Simulation summary

ωB97M-V//ωB97X-D3(BJ) gives gaseous ScCl (name: scandium monochloride) a scandium 4s content of the orbital containing the added electron in the relaxed negative ion of 79 %, a fraction of the relaxed anion's excess-electron orbital outside the occupied free-atom shells of 15 % and an RMS radius of the excess-electron orbital in the relaxed anion of 2.6 Å.